Simulation summary

| Crystal | Space group | System | Functional | Result |
|---|---|---|---|---|
| inverse spinel MgIn2O4 | Imma | - | r2SCAN meta-GGA | root-mean-square displacement of Mg along one axis at 0 K 0.050 Å; root-mean-square displacement of In along one axis at 0 K 0.033 Å; root-mean-square displacement of O along one axis at 0 K 0.054 Å |
| 4H-BaSrMn2O6 | - | absolute temperature 300 K | r2SCAN+U | ω at 50% κph accumulation 92 cm⁻¹; ω at 90% κph accumulation 342 cm⁻¹ |
| Ir5Sn7 | I4mm | - | PBEsol+SOC | unscreened plasma frequency 2.4 eV; rms Fermi velocity 0.29 ×10⁶ m/s; spin-summed density of states at the Fermi energy 0.52 per eV per atom; electron-phonon coupling strength 0.52; λtr 0.53; phonon energy at 50% of the integrated transport EPC strength λtr 12 meV |
| Y2Au3GaAl4 | P-4m2 | - | r2SCAN meta-GGA | phonon energy at 50% accumulation of the 77 K electrical resistivity 9.3 meV |